| compound | case | method | remark | result |
|---|---|---|---|---|
| ZnEt2 adsorbed on bare α-Al2O3(0001) | intact molecule, surface coverage 0.73 nm^-2 | RPA@PBEsol//r2SCAN+rVV10 | not checked against measurements; at best metastable, as a reacted form is lower in r2SCAN+rVV10 | binding energy to the surface (negative if bound) -1.79 eV |
| atomic Cl adsorbed on bare 4H-SiC(11-20) | areal density of adsorbates: 0.93 nm⁻² | ωB97M-V//r2SCAN+rVV10 | the same calculation in r2SCAN+rVV10 missed its lab check | binding energy to the surface (negative if bound) -3.31 eV; adsorption energy E_ads, with ½ E(Cl₂) as the adsorbate reference -2.06 eV |
| PH2(tBu) adsorbed on α-cristobalite SiO2(101) with 4.9 single silanols per nm² | intact molecule, surface coverage 0.61 nm^-2 | HSE06-D3//r2SCAN+rVV10 | the same calculation in r2SCAN+rVV10 missed its lab check | binding energy to the surface (negative if bound) -0.67 eV |
| atomic H on the mono-F Si(100) 2×1 dimer surface | areal density of adsorbates: 0.85 nm⁻² | r2SCAN+rVV10 | not checked against measurements; a bond of the surface opens | binding energy to the surface (negative if bound) -1.46 eV; adsorption energy E_ads, with ½ E(H₂) as the adsorbate reference 0.87 eV |
| CH3C(CH3)C(CH3)CH3 adsorbed on Al-terminated RuAl(100) | - | r2SCAN+rVV10//rev-vdW-DF2 | the same calculation in rev-vdW-DF2 missed its lab check | ΔE_ads (negative for stable adsorption) -0.45 eV; E_f (vs. CH₄(g), H₂(g)) 4.60 eV |
| HCl adsorbed on fluorinated rutile SnO₂(110) with 4.7 terminal and 4.7 bridging F per nm² | intact molecule, surface coverage 0.78 nm^-2 | RPBE-D3//r2SCAN+rVV10 | not checked against measurements; depends on the slab's thickness | binding energy to the surface (negative if bound) -0.26 eV |
| SiMe2Cl2 adsorbed on bare Ge(100), with buckled dimers (p(2×2)) | intact molecule, surface coverage 0.78 nm^-2 | HSE06-D3//r2SCAN+rVV10 | the same calculation in r2SCAN+rVV10 missed its lab check; at best metastable, as a reacted form is lower in r2SCAN+rVV10 | binding energy to the surface (negative if bound) -0.70 eV |
| cyclo-CH₂CH₂CH₂CH₂CH₂_ads at the Hf/N-terminated HfN(100) surface | - | r2SCAN+rVV10//rev-vdW-DF2 | the same calculation in rev-vdW-DF2 missed its lab check; the program warned about an electronic state | ΔE_ads (negative for stable adsorption) -0.59 eV; E_f (vs. CH₄(g), H₂(g)) 3.33 eV |
| SiCl₄ adsorbed on fluorinated rutile TiO₂(110) with 5.2 terminal and 5.2 bridging F per nm² | intact molecule, surface coverage 0.87 nm^-2 | rev-vdW-DF2//r2SCAN+rVV10 | not checked against measurements; depends on the slab's thickness; the surface is metastable, as it has a lower form | binding energy to the surface (negative if bound) -0.30 eV |
| Al(N(CH₃)₂)2(Me-amd)/Al₃Sc(111) (Al/Sc-terminated) | Me-amd: N,N'-dimethylacetamidinate | optB88-vdW//rev-vdW-DF2 | the same calculation in rev-vdW-DF2 missed its lab check | ΔE_ads (negative for stable adsorption) -1.94 eV; energy of formation from Al(s), CH₄(g), NH₃(g) and H₂(g) 4.36 eV |
| BCl₃ on Co(0001) | - | RPBE//rev-vdW-DF2 | the same calculation in rev-vdW-DF2 missed its lab check | ΔE_ads (negative for stable adsorption) 0.05 eV; formation energy E_f with respect to gaseous HCl, BH₃ and H₂ -2.08 eV |
| Al(C₂H₅)₂(CH₃) on Al-terminated Al₃Ti(110) | - | rev-vdW-DF2 | this method missed its lab check; some starts fell apart, so it may be short-lived | ΔE_ads (negative for stable adsorption) -1.09 eV; formation energy relative to Al(s), CH₄(g) and H₂(g) 2.52 eV |
| NiCp2 adsorbed on Ni(111) | - | optB88-vdW//rev-vdW-DF2 | the same calculation in rev-vdW-DF2 missed its lab check | ΔE_ads (negative for stable adsorption) -1.64 eV; formation energy relative to Ni(s), CH₄(g) and H₂(g) 11.23 eV |
| AlH₂(Me-amd) on Al/Co-terminated CoAl(110) | Me-amd: N,N'-dimethylacetamidinate | optB88-vdW//rev-vdW-DF2 | the same calculation in rev-vdW-DF2 missed its lab check | ΔE_ads (negative for stable adsorption) -3.58 eV; energy of formation from Al(s), CH₄(g), NH₃(g) and H₂(g) 0.26 eV |
| adsorbed SiI₃OH on Si-terminated tetragonal MoSi₂(112) | - | optB88-vdW//rev-vdW-DF2 | the same calculation in rev-vdW-DF2 missed its lab check | ΔE_ads (negative for stable adsorption) -0.93 eV; formation energy (gas-phase reference states: H₂O, SiH₄, HI, H₂) -3.83 eV |
| adsorbed I atom on Cu(111) | - | optB88-vdW//rev-vdW-DF2 | the same calculation in rev-vdW-DF2 missed its lab check | ΔE_ads (negative for stable adsorption) -2.82 eV; E_f (vs. HI(g), H₂(g)) -1.74 eV |
| OH + bare TiN(111) (Ti-terminated) system | intact molecule, surface coverage 1.08 nm^-2 | vdW-DF2 | the same calculation in r2SCAN+rVV10 missed its lab check; at best metastable, as a reacted form is lower in r2SCAN+rVV10 | binding energy to the surface (negative if bound) -5.52 eV |
| Si-terminated PtSi(011) slab (axes b < a < c) carrying adsorbed PtF₄ | - | optB88-vdW//rev-vdW-DF2 | the same calculation in rev-vdW-DF2 missed its lab check | ΔE_ads (negative for stable adsorption) -5.65 eV; formation energy relative to Pt(s), HF(g) and H₂(g) -0.12 eV |
| Hf(NMe2)4 adsorbed on GaN(0001), with OH on three in four of the top Ga atoms and H2O on the rest | intact molecule, surface coverage 0.95 nm^-2 | HSE06-D3//r2SCAN+rVV10 | not checked against measurements; the slab has an unscreened polarization field; the surface is metastable, as it has a lower form; at best metastable, as a reacted form is lower in r2SCAN+rVV10 | binding energy to the surface (negative if bound) -0.83 eV |
| CH₃Br on Mo(110) | - | RPBE//rev-vdW-DF2 | the same calculation in rev-vdW-DF2 missed its lab check | ΔE_ads (negative for stable adsorption) -0.24 eV; formation energy E_f with respect to gaseous CH₄, HBr and H₂ 0.60 eV |
| (2,4-dimethylpentadienyl)(ethylcyclopentadienyl)ruthenium adsorbed on Si0.5Ge0.5(100)-(2×1), with one H on each dimer atom | coverage 0.82 per nm², intact | HSE06-D3//r2SCAN+rVV10 | not checked against measurements; one random arrangement of the alloy | binding energy to the surface (negative if bound) -0.76 eV |
| fluorinated m-ZrO₂(1̄11) (18.0 F/nm²) with adsorbed H₂ | intact molecule, surface coverage 0.75 nm^-2 | rev-vdW-DF2//r2SCAN+rVV10 | not checked against measurements; the surface is metastable, as it has a lower form | binding energy to the surface (negative if bound) -0.07 eV |
| SiH₄/a-HfO₂ (6.7 F nm⁻²) | intact molecule, surface coverage 0.84 nm^-2 | rev-vdW-DF2//r2SCAN+rVV10 | not checked against measurements; one small patch, and a learned potential made the glass; the surface is metastable, as it has a lower form | binding energy to the surface (negative if bound) -0.39 eV |
| HF on O-precovered Ru(0001) (11.8 O/nm²) | surface cell area 1.02 nm² | RPBE//rev-vdW-DF2 | the same calculation in rev-vdW-DF2 missed its lab check on clean surfaces | ΔE_ads (negative for stable adsorption) 0.02 eV; change in E_ads with respect to the pristine surface (positive = less strongly bound) -0.02 eV |
| H2O adsorbed on Al/Rh-terminated RhAl(110) | - | RPBE//rev-vdW-DF2 | the same calculation in rev-vdW-DF2 missed its lab check | ΔE_ads (negative for stable adsorption) -0.17 eV |
| CH₃CCC(CH₃)O on Co/Si-terminated CoSi₂(110) | - | rev-vdW-DF2 | this method missed its lab check | ΔE_ads (negative for stable adsorption) -3.11 eV; formation energy E_f with respect to gaseous CH₄, H₂O and H₂ 4.35 eV |
| SiCl4 adsorbed on hydroxylated wurtzite ZnO(0001), with 5.6 bridging OH per nm² | coverage 0.92 per nm², intact | rev-vdW-DF2//r2SCAN+rVV10 | not checked against measurements; the slab has an unscreened polarization field; at best metastable, as a reacted form is lower in r2SCAN+rVV10; a bond of the surface opens | binding energy to the surface (negative if bound) -1.57 eV |
| SiCl4 adsorbed on Ni/Si-terminated NiSi(111) precovered with 2.6 Si per nm² | 1.16 nm² cell | RPBE//rev-vdW-DF2 | the same calculation in rev-vdW-DF2 missed its lab check on clean surfaces | ΔE_ads (negative for stable adsorption) 0.24 eV; change in E_ads with respect to the pristine surface (positive = less strongly bound) 0.00 eV |
| RhH(CO)₄ on Rh(111) | - | RPBE//rev-vdW-DF2 | the same calculation in rev-vdW-DF2 missed its lab check; a bond is so stretched that an adsorbate may be little more than its pieces; some starts fell apart, so it may be short-lived | ΔE_ads (negative for stable adsorption) -2.00 eV; energy of formation from Rh(s), CH₄(g), H₂O(g) and H₂(g) 6.67 eV |
| SiH₂Cl₂/GaAs(110) adsorption system with a bare substrate | intact molecule, surface coverage 0.74 nm^-2 | rev-vdW-DF2//r2SCAN+rVV10 | the same calculation in r2SCAN+rVV10 missed its lab check; at best metastable, as a reacted form is lower in r2SCAN+rVV10 | binding energy to the surface (negative if bound) -0.43 eV |
| SiMe3(NHSiMe3) adsorbed on bare MgO(100) | intact molecule, surface coverage 0.71 nm^-2 | RPBE-D3//r2SCAN+rVV10 | not checked against measurements | binding energy to the surface (negative if bound) -1.04 eV |
| imidazole adsorbed on bare RuO2(110) | intact molecule, surface coverage 0.85 nm^-2 | rev-vdW-DF2 | the same calculation in r2SCAN+rVV10 missed its lab check | binding energy to the surface (negative if bound) -2.07 eV |